ferroelectric Pca2_1 Hf0.5Zr0.5O2(001) film sandwiched between Ti-terminated TiN(111) electrodes under short-circuit conditions, 8 cation planes thick, ordered alloy, rock-salt TiN strained to the film, abrupt single-domain model, polarization relative to cubic fluorite, Nb in place of the metal of the electrode's first plane at the top interface, polarized toward the top interface by RPBE on r2SCAN+rVV10 geometries (remark: not checked against measurements) -> through-thickness electric field in the film (positive along P, negative against it) 4.5 MV/cm